non-crystalline InGaZnO4 formed by cooling at 3 kelvin per picosecond, O atom (neighbours Ga at 1.88 Å (which has 4 O), Ga at 1.88 Å (5 O), In at 2.07 Å (5 O); 3.93 Å from the defect) at an O vacancy (charge 0; the missing O was bonded to 2 In, 1 Ga and 1 Zn; nearest metals Zn at 1.5 Å, In at 1.9 Å, Ga at 2.1 Å, In at 3.0 Å and Ga at 3.6 Å) by r²SCAN ΔSCF (remark: not checked against measurements; a learned potential made the glass; includes a lasting rearrangement of the glass) => oxygen 1s core-level binding energy minus its mean value in the film without defects 0.23 eV
bixbyite diindium trioxide (Ia-3, #206), substitutional Na on the In site, charge 0, on the In site with 6 O at 2.13 to 2.23 Å, atom: O with 1 O at 1.51 Å, 1 Na at 2.22 Å and 2 In at 2.29 to 2.32 Å, 2.2 Å from the defect by PBEsol ΔSCF on r²SCAN geometries (remark: such values missed their lab check) => O 1s core-level binding energy shift from the defect-free crystal 1.72 eV
H-capped Si(111) with H bonded 1:1 to the top-layer Si atoms, O atom (in C5H9O2; bonded to C, and to Si of the surface; accepting an H bond from O) of reacted acetylacetone (enol) (turned into C5H9O2 (with H from the slab, on Si)), θ = 0.87 nm⁻² by PBEsol ΔSCF on r²SCAN+rVV10 geometries (remark: not checked against measurements; other products may be lower) => O 1s binding energy minus that of O bonded to C in gaseous acetylacetone -0.87 eV
SiO2/Si(001) system with nitrogen incorporation, O atom (bonded to 2 Si at 1.62 to 1.66 Å with an angle of 144°; 3.2 Å from the defect's centre; 1.7 Å into the amorphous SiO2 from the interface) at a Si dangling bond (backed by three Si, a model of the Pb1 centre) (charge -1; 0.3 Å into the Si from the interface) in a stack by HSE06 ΔSCF (remark: atoms' shifts narrowly missed their lab check; one small model of the interface) => ΔEB(O 1s) referenced to the average line position inside the a-SiO2 layer without the defect -1.34 eV
TiN(001)/m-HfO2(010)/TiN(001) stack with 3.7 extra O atoms per nm², O atom (bonded to 2 Hf at 1.98 to 2.00 Å and 1 La at 2.21 Å; bonded to the added La; 2.4 Å into the monoclinic HfO2(010) from the electrode's outer plane) at La on Ti's site (0.5 Å outside the electrode's outer plane) in a stack by PBEsol ΔSCF on r²SCAN geometries (remark: atoms' shifts narrowly missed their lab check; one small model of the interface; the shift's zero is unsure by a few tenths of an eV) => O 1s binding energy minus its mean over atoms 3 to 5.5 Å from the metal in monoclinic HfO2(010) without the defect -0.44 eV, frozen-orbital (initial-state) contribution to the O 1s BE shift relative to the mean line of defect-free monoclinic HfO2(010) at 3–5.5 Å from the metal -0.37 eV, final-state contribution to the O 1s core-level shift relative to the average line 3 to 5.5 Å from the metal in defect-free monoclinic HfO2(010) -0.07 eV
sapphire (aluminum(III) oxide), substitutional Sn on the Al site, charge +1, atom: O with 3 Al at 1.85 to 2.02 Å and 1 Sn at 1.97 Å, 2.0 Å from the defect by PBEsol ΔSCF on r²SCAN geometries (remark: such values missed their lab check) => O 1s core-level binding energy shift from the defect-free crystal 0.81 eV
orthorhombic Hf0.5Zr0.5O2 between W(001) electrodes with 6.0 more O per nm², added O atom (bonded to 4 W at 1.95 to 2.12 Å; in the electrode's outer plane that the polarization points away from) at interstitial O (in the electrode's outer plane that the polarization points away from) in a stack by LAK ΔSCF on r²SCAN geometries (remark: atoms' shifts narrowly missed their lab check; one small model of the interface; the stack has a lower, rebuilt form; the shift's zero is unsure by a few tenths of an eV) => core-level O 1s binding-energy shift (relative to the mean line 3 to 5.5 Å from the metal in the orthorhombic Hf0.5Zr0.5O2 without the defect) 1.35 eV
SiO2(101) (α-cristobalite, single SiOH: 4.9 nm⁻²), O atom (in C6H14O3V; bonded to V; accepting an H bond from O) of the adsorbed product of the step O-H* + VO(OiPr)3 → O-VO(OiPr)2* + iPrOH, θ = 0.61 nm⁻² by r²SCAN ΔSCF on r²SCAN+rVV10 geometries (remark: not checked against measurements; the product may have lower forms) => core-level O 1s binding-energy shift (relative to O bonded to V in gaseous VO(OiPr)3) 0.46 eV, initial-state part of the O 1s shift (relative to O bonded to V in gaseous VO(OiPr)3) 1.06 eV, final-state (screening) part of the O 1s shift (relative to O bonded to V in gaseous VO(OiPr)3) -0.60 eV
SiO2/4H-SiC(11-20) system with nitrogen incorporation, O atom (bonded to 2 Si at 1.62 to 1.63 Å with an angle of 130°; 0.6 Å into the amorphous SiO2 from the interface) in a stack by PBEsol ΔSCF on HSE06 geometries (remark: atoms' shifts narrowly missed their lab check; one small model of the interface) => O 1s core-electron binding energy shift (ΔCEBE), with the a-SiO2 interior average set to zero -0.55 eV, O 1s binding-energy shift in the initial-state approximation, referenced to the mean line inside the amorphous SiO2 layer -0.01 eV, core-hole screening contribution to the O 1s shift with respect to the average line in the interior of the amorphous SiO2 -0.54 eV
amorphous ZrO2 film on amorphous Al2O3, O atom (bonded to 3 Al at 1.85 to 1.99 Å; 3.4 Å from the defect's centre; 1.6 Å into the amorphous Al2O3 from the interface) at interstitial H (charge +1; 2.2 Å into the amorphous Al2O3 from the interface) in a stack by PBEsol ΔSCF on HSE06 geometries (remark: atoms' shifts narrowly missed their lab check; one small model of the interface; includes a wider rearrangement of the stack; includes this model's interface dipole) => ΔEB(O 1s) referenced to the average line position inside the a-ZrO2 layer without the defect 1.18 eV, initial-state component of the O 1s binding-energy shift, referenced to the average peak position inside the pristine a-ZrO2 0.50 eV, core-hole relaxation contribution to the O 1s chemical shift vs. the defect-free a-ZrO2 interior average 0.68 eV
clean C54-TiSi2(001) slab, O atom (in OH; bonded to H, and to Ti of the surface; accepting an H bond from O) of reacted H2O2 (split into OH (on Ti) and OH (on Si and Ti)), θ = 0.64 nm⁻² by RPBE ΔSCF on r²SCAN+rVV10 geometries (remark: not checked against measurements; the thin slab distorts; the surface is metastable, as it has a lower form; other products may be lower) => O 1s core-level shift (CLS) referenced to gas-phase H2O2 (O bonded to H and O) after addition of the adsorbate-free substrate's work function -5.90 eV
amorphous Ta2O5 between TiN(001) electrodes, O atom (bonded to 1 Ta at 1.72 Å; 4.0 Å into the amorphous Ta2O5 from the electrode's outer plane) in a stack by LAK ΔSCF on r²SCAN geometries (remark: atoms' shifts narrowly missed their lab check; one small model of the interface; the shift's zero is unsure by a few tenths of an eV) => O 1s binding energy shift relative to the average in amorphous Ta2O5 at 3 to 5.5 Å from the metal -0.86 eV